Computed values

Q: What does GGA-PBE give for AlCl₆Cs₂Na in Fm3̄m, no. 225?
A: The Poisson's ratio (Hill average) is 0.259, the longitudinal speed of sound in a polycrystal is 3.375 km/s, the transverse speed of sound in a polycrystal is 1.923 km/s and the elastic Debye temperature is 208.5 K.